hexagonal InTi2 (#194), point defect O_i^{0}, 36-site supercell by DFT-LDA -> density of states within about 0.4 eV of the Fermi energy 1.220 states/eV per atom
orthorhombic SnPt5 (#65), (100) face, 10.0 Å thick by PET-OMAD-S (machine-learned potential) -> surface energy 1.75 J/m^2
cubic TaRb2Cl6 (#225), (111) face, 17.2 Å thick by DFT (PBEsol) -> surface energy 0.07 J/m^2
trigonal Au2Ca2PSb (#156), (11-20) face, 4.4 Å thick by HSE06 hybrid DFT (remark: doubtful: it includes the strain energy of another functional's geometry) -> surface energy 0.68 J/m^2
tetragonal NiCeB4 (#139), point defect Va_Ni^{0}, 24-site supercell by r2SCAN+rVV10 -> density of states within about 0.4 eV of the Fermi energy 0.744 states/eV per atom
tetragonal GaCuHf4 (#124) by PET-OMat-S (machine-learned potential) -> lowest optical phonon frequency at Γ (imaginary shown as negative) 65.02 cm⁻¹
tetragonal Mg4Sr (#87) by OFR2 (remark: doubtful: it includes the strain energy of another functional's geometry) -> heat of formation 0.00 eV atom⁻¹
tetragonal SnInMg6 (#123), point defect Pb_In, 1/8 substitution by HSE06 hybrid DFT (remark: doubtful) -> density of states within about 0.4 eV of the Fermi energy 0.391 states/eV per atom
Ta2RuPt (I4/mmm), Mo substituting for Ru, 1 in 8 by r2SCAN meta-GGA -> lattice constant a 4.087 Å, unit-cell parameter c 7.678 Å, average distance from the impurity site to the 12 nearest atoms 2.868 Å, ΔV_atom/V_atom 0.620 %
orthorhombic V2Mg3O8 (#64), point defect Ti_Mg (site 2 of 2), 1/6 substitution by HISS -> calculated width of the largest electronic gap close to EF 3.386 eV, calculated energy of the lowest unoccupied state relative to the highest occupied state 3.386 eV, total spin moment ms of the cell 2 μ_B, maximum site-projected spin moment 0.774 μ_B [experimental value: undoped V2Mg3O8 (Cmce): optical gap 3.85 eV (fundamental absorption boundary, optical absorption)]
ScCr3W2 (Cm) by HSE06 hybrid DFT -> density of states within about 0.4 eV of the Fermi energy 0.614 states/eV per atom, energy relative to the composition-weighted average of ScCr5 and ScW5 in their C2/m forms 30.21 meV per atom
In6N5As (P31m), neutral As-on-In antisite (site 2 of 3), 36-atom cell, from the pure elements by PET-OMat-S (machine-learned potential) -> E_f 1.42 eV
orthorhombic MoTiSiGe (#25), point defect In_Ge, 1/8 substitution by HISS -> density of states within about 0.4 eV of the Fermi energy 0.412 states/eV per atom
CaFe2SiP (I4mm), (100) surface, 3.9 Å film by DFT (PBEsol) -> nearest-neighbor distance averaged over all atoms 2.356 Å, geometric slab thickness excluding atomic radii 2.502 Å, min. internuclear distance 2.221 Å
Nb12Al3Sn (Pmmm), neutral Nb-on-Al antisite (site 2 of 2), 32-atom cell, from the pure elements by DFT (PBEsol) -> E_f 0.19 eV
TiInAgS3, (010) surface slab, ca. 8 Å thick, in the ordered crystal's own setting by DFT-LDA (remark: doubtful) -> E_vac − EF 4.68 eV
orthorhombic Ga4CuNi (#69), point defect Li_Ni, 1/4 substitution by r2SCAN meta-GGA -> substitution energy E_sub 0.80 eV
trigonal Pb2FeC6N6 (#147), nanosheet, 2 monolayers by HSE06 hybrid DFT -> calculated smallest valence-to-conduction band gap at the same k-point 4.527 eV
Bi3AsSe2 (C2/c), (010) surface, 13.8 Å film by HISS -> density of states within about 0.2 eV of the Fermi energy 0.361 states/eV per atom
CsNaCdO2 (C2/c) by DFT (PBEsol) -> volume 18.8 Å^3/atom
Li3IrO4 (P-1), K substituting for Li (site 1 of 2), 1 in 18 by r2SCAN meta-GGA -> total spin moment ms of the cell 0.000 μ_B, maximum site-projected spin moment 0.948 μ_B
C54-TiSi2, (110) face, 6.2 Å thick by DFT-LDA -> density of states within about 0.2 eV of the Fermi energy 0.503 states/eV per atom
monoclinic CsClF2 (#12), point defect S_Cl, 1/8 substitution by HSE06 hybrid DFT (remark: doubtful) -> calculated width of the largest electronic gap close to EF 2.009 eV
rhombohedral Al2Ga2N3P (#160), (11-20) face, 8.2 Å thick by r2SCAN meta-GGA -> calculated smallest valence-to-conduction band gap at the same k-point 1.008 eV